Calculated properties

When Fe2PtPd in Pmmm is calculated with MACE-MPA-0 (machine-learned potential), the compression modulus is 187 GPa.
We ran PET-OMat-S (machine-learned potential) on Ba2HgSnH8 in P4mm (remark: doubtful: it includes the strain energy of another functional's geometry) and found that its E_form is -0.08 eV per atom.
We ran PET-OMat-S (machine-learned potential) on WTeO6 in P4mm (remark: doubtful) and found that its C44 is 73.38 GPa, its Poisson's ratio (Voigt–Reuss–Hill average) is 0.206, its longitudinal wave speed cL in a polycrystal is 8.085 km/s, its shear sound speed (polycrystalline) is 4.917 km/s and its ΘD (elastic) is 669.8 K.
When Mg2GeO2S2 in Cm (+2.4% biaxial strain in the (001) plane) is calculated with PBEsol, the electron effective mass m* is 0.27 mₑ.